RbPdVS4 (I4/mcm)
functional: r2SCAN+rVV10
V quadrupolar coupling magnitude: 0.148 MHz
position of the highest-frequency peak in the vanadium NQR spectrum: 0.032 MHz
EFG Vzz (S): 11.3 ×10²¹ V/m²
EFG asymmetry (S): 0.16
S quadrupolar coupling magnitude: 18.9 MHz
position of the highest-frequency peak in the sulfur NQR spectrum: 9.50 MHz

Bi2Mg2Ba3Sb2 (C2/m)
functional: r2SCAN+rVV10
Bi quadrupolar coupling magnitude: 140 MHz
position of the highest-frequency peak in the bismuth NQR spectrum: 23.3 MHz
EFG Vzz (Sb): 43.8 ×10²¹ V/m²
EFG asymmetry (Sb): 0.27
Sb quadrupolar coupling magnitude: 575 MHz
position of the highest-frequency peak in the antimony NQR spectrum: 170 MHz

GaBa4SbO8 (Cmmm)
functional: r2SCAN
Sb quadrupolar coupling magnitude: 54.1 MHz
position of the highest-frequency peak in the antimony NQR spectrum: 16.2 MHz

Y4NS2 (R-3m)
functional: r2SCAN
S quadrupolar coupling magnitude: 1.97 MHz
position of the highest-frequency peak in the sulfur NQR spectrum: 0.984 MHz

CuNiHf (I4mm)
functional: r2SCAN
Ni quadrupolar coupling magnitude: 10.5 MHz
position of the highest-frequency peak in the nickel NQR spectrum: 5.26 MHz
EFG Vzz (Cu): -1.50 ×10²¹ V/m²
EFG asymmetry (Cu): 0.00
Cu quadrupolar coupling magnitude: 7.99 MHz
position of the highest-frequency peak in the copper NQR spectrum: 4.00 MHz

SrMg4 (I4/m)
functional: r2SCAN
Mg quadrupolar coupling magnitude: 1.80 MHz
position of the highest-frequency peak in the magnesium NQR spectrum: 0.504 MHz

B27 hafnium monoboride
functional: r2SCAN
B quadrupolar coupling magnitude: 0.391 MHz
position of the highest-frequency peak in the boron NQR spectrum: 0.196 MHz

V2Cr3Ge (P63/mmc)
functional: r2SCAN
Cr quadrupolar coupling magnitude: 17.9 MHz
position of the highest-frequency peak in the chromium NQR spectrum: 9.87 MHz
EFG Vzz (Ge): -11.4 ×10²¹ V/m²
EFG asymmetry (Ge): 0.00
Ge quadrupolar coupling magnitude: 54.1 MHz
position of the highest-frequency peak in the germanium NQR spectrum: 9.02 MHz

Nb2NiSi2 (Immm)
functional: r2SCAN
Ni quadrupolar coupling magnitude: 14.2 MHz
position of the highest-frequency peak in the nickel NQR spectrum: 7.23 MHz
EFG Vzz (Si): 3.21 ×10²¹ V/m²
EFG asymmetry (Si): 0.11

Cu6Sc2La (P6/mmm)
functional: r2SCAN
Sc quadrupolar coupling magnitude: 10.1 MHz
position of the highest-frequency peak in the scandium NQR spectrum: 2.16 MHz
EFG Vzz (Cu): 5.50 ×10²¹ V/m²
EFG asymmetry (Cu): 0.85
Cu quadrupolar coupling magnitude: 29.3 MHz
position of the highest-frequency peak in the copper NQR spectrum: 16.3 MHz

Rb2Pu2ZrS6 (C2/m)
functional: r2SCAN+rVV10
Zr quadrupolar coupling magnitude: 4.42 MHz
position of the highest-frequency peak in the zirconium NQR spectrum: 1.32 MHz

NaCs2AsO4 (P2_1/m)
functional: r2SCAN
As quadrupolar coupling magnitude: 9.63 MHz
position of the highest-frequency peak in the arsenic NQR spectrum: 4.98 MHz

AlPdNb2 (P4/mmm)
functional: r2SCAN
Pd quadrupolar coupling magnitude: 103 MHz
position of the highest-frequency peak in the palladium NQR spectrum: 30.8 MHz
EFG Vzz (Al): -1.99 ×10²¹ V/m²
EFG asymmetry (Al): 0.00
Al quadrupolar coupling magnitude: 7.05 MHz
position of the highest-frequency peak in the aluminum NQR spectrum: 2.11 MHz

Pd2Sr2Sb (C2/c)
functional: r2SCAN+rVV10
Pd quadrupolar coupling magnitude: 250 MHz
position of the highest-frequency peak in the palladium NQR spectrum: 73.3 MHz
EFG Vzz (Sb): 11.8 ×10²¹ V/m²
EFG asymmetry (Sb): 0.35
Sb quadrupolar coupling magnitude: 155 MHz
position of the highest-frequency peak in the antimony NQR spectrum: 45.6 MHz

Sr2MgRh4Ge3 (P-4m2)
functional: r2SCAN
Mg quadrupolar coupling magnitude: 2.28 MHz
position of the highest-frequency peak in the magnesium NQR spectrum: 0.685 MHz

Ba3Ca2Au4Zn2 (P-3m1)
functional: r2SCAN
Zn quadrupolar coupling magnitude: 23.5 MHz
position of the highest-frequency peak in the zinc NQR spectrum: 7.06 MHz